At the r²SCAN level, Al12Pb [I4/mmm] shows a formation energy of 0.13 eV per atom.

According to HSE06+D3, rhombohedral CS16Te7 [R-3m] has a formation energy of 0.42 eV per atom.

At the r²SCAN+rVV10 level, monoclinic copper scandium selenide (CuScSe2) [C2/m] shows a formation energy of -1.29 eV per atom.

At the r²SCAN level, Ho2InSe [Cmcm] shows a formation energy of -1.31 eV per atom.